DFT results

## rhombohedral Na₃AuSe₂ in R-3c, no. 167
r2SCAN+rVV10 results
bulk modulus: 28 GPa

## monoclinic NaC₂N₃ in C2, no. 5
r2SCAN results
bulk modulus: 42 GPa